Simulation summary

| Crystal | Space group | Theory | Result |
|---|---|---|---|
| MnRb2BrCl5 | I4mm | r2SCAN+U+rVV10 | me* in the ab plane 1.1 m_e; electron effective mass along [001] 3.3 m_e |
| Rb3PO4 (rubidium phosphate) | Pnma | r2SCAN | electron effective mass along [001] 0.51 m_e; electron effective mass me* along the a direction 0.53 m_e; electron m* (∥ b) 0.54 m_e |
| K2PI5 | I4mm | r2SCAN+rVV10 | me* in the ab plane 0.39 m_e; electron effective mass along [001] 1.2 m_e |
| EuK4Ge2Se6 | C2 | r2SCAN+rVV10 | effective mass of conduction electrons along a direction inclined 7° to the reciprocal lattice vector a* 0.66 m_e; electron m* (∥ b) 0.78 m_e; effective mass mn* for electrons 7° away from the c axis 1.7 m_e |